Calculated properties

formula; functional; remark; 200 °C forward rate constant, log10(k/s⁻¹); 300 °C forward rate constant, log10(k/s⁻¹); 400 °C forward rate constant, log10(k/s⁻¹); log10 of the site-normalized backward rate constant in s⁻¹ at unit coverages, 300 °C
the reaction CH3CH* → CH3C* + H* on Ru(10-11); harmonic transition-state theory on r2SCAN+rVV10//rev-vdW-DF2; the same calculation in rev-vdW-DF2 missed its lab check on barriers; 13.0; 13.1; 13.1; 3.2
scission of surface-bound COH into surface-bound OH and a carbon adatom on Mo(110); harmonic transition-state theory on RPBE//rev-vdW-DF2; -; 3.5; 5.1; 6.2; -3.8